Calculated properties

According to TASK, a neutral Mg vacancy in MgBe2N2 (P-3m1) (45-atom cell) (remark: doubtful: the moment doesn't fit the electron count, so bands are partly filled on this k-mesh) has a net spin magnetic moment per cell of 0.667 μB and a largest local magnetic moment (spin contribution) of 0.019 μB. At the DD-RSH-CAM level, the neutral Bi vacancy in potassium bismuth sulfide (No. 164) (cell size N_atoms = 36) (remark: doubtful) shows a net spin magnetic moment per cell of 3 μB. According to PBEsol, neutral F in an interstitial position in gallium oxide (No. 194) (cell size N_atoms = 40) has a net spin magnetic moment per cell of 0.999 μB and a largest local magnetic moment (spin contribution) of 0.444 μB. According to optPBE-vdW, the neutral Bi vacancy in NaSc2BiO6 (No. 146) (cell size N_atoms = 40) has a net spin magnetic moment per cell of 5.001 μB and a largest local magnetic moment (spin contribution) of 0.585 μB.